First-principles data

We ran DFT-PBEsol on Be1 Cd1 S4 Zn2 [R3m, No. 160] and found that its hole conductivity effective mass (directional harmonic mean) is 0.512 m₀, its Voigt–Reuss–Hill shear modulus is 30.51 GPa, its Hill Young's modulus EH is 80.63 GPa, its second-order elastic constant C11 is 115.5 GPa and its second-order elastic constant C12 is 50.65 GPa.